Calculations on the Li_Ga-Fe_Ga complex in beta-Ga₂O₃ (C2/m) (charge -1, spin 2, on the Ga site with 4 O at a mean 1.84 Å and the Ga site with 6 O at a mean 2.00 Å, about C1 symmetry, nucleus: O with 3 Ga at 1.88 to 2.09 Å and 1 Fe at 2.01 Å, 2.01 Å from the atom with the most spin) with HSE06 hybrid DFT yield a p-projected spin magnetization within the atom's PAW sphere of 0.031 electrons.
With HSE06 hybrid DFT, we obtain for the Ptᵢ defect in α-Al₂O₃ (R3̄c) (charge -1, spin 1/2, about C1 symmetry, nucleus: O with 3 Al at 1.81 to 1.94 Å and 1 Pt at 2.23 Å, 2.23 Å from the atom with the most spin) (remark: this charge is never the stable one) a p-projected spin magnetization within the atom's PAW sphere of 0.118 electrons.
With HSE06 hybrid DFT, we obtain for the Ge_Zr-Ga_Zr complex in monoclinic ZrO₂ (P2₁/c) (charge 0, spin 1/2, about C1 symmetry, nucleus: O with 1 Ga at 1.91 Å and 2 Zr at 2.21 to 2.25 Å, 2.26 Å from the atom with the most spin) (remark: a lower, rearranged state exists) a p-projected spin magnetization within the atom's PAW sphere of 0.318 electrons.
With HSE06 hybrid DFT, we obtain for the Y_Hf-Ta_Hf complex in ZrHfO₄ (Pc) (polar orthorhombic phase, Hf and Zr in alternate (001) planes, charge +1, spin 1/2, about C1 symmetry, nucleus: O with 2 Hf at 2.06 to 2.11 Å and 1 Zr at 2.18 Å, 2.71 Å from the atom with the most spin) (remark: a lower, rearranged state exists) a p-projected spin magnetization within the atom's PAW sphere of 0.037 electrons.